DFT results

aminated monoclinic HfO2(001), with 3.8 bridging NH2 and 3.8 bridging OH per nm², bis(ethylcyclopentadienyl)ruthenium adsorbed, 1.06 nm² cell, gas at 10 Pa; transition-state theory on HSE06-D3(BJ)//r2SCAN+rVV10 (remark: not checked against measurements; crowded by its periodic images; the slab has a lower form); log₁₀ of the equilibrium fractional surface coverage of the undissociated molecule at 250 °C, reactions excluded -3.2